Simulation summary

Compound	Case	Functional	Remark	Molecular adsorption energy, E(surface + molecule) − E(surface) − E(molecule) [eV]
bare ruthenium(0001)	RuO4 adsorbed on a full inhibitor layer of CF3COOH (bound by CF3COOH → C2O2F3* + ½ H2; 6.3 per nm²), lateral cell area: 1.57 nm²	rev-vdW-DF2//r2SCAN+rVV10	not checked against measurements; it binds more strongly between the inhibitors	-0.19